DFT results

crednerite CuMnO2 was studied in r2SCAN+U, where its stabilisation energy of spiral magnetic order with respect to the lowest-energy collinear order equals 0.0 meV per magnetic atom, its portion of the energy cost of twisting the magnetic order offset by frustrated couplings equals 30 %, its canting angle from collinear alignment of the spin spiral's closest spins that rotate relative to each other equals 0.00 degrees and its twist rate of the spin spiral equals 0 ° per nm.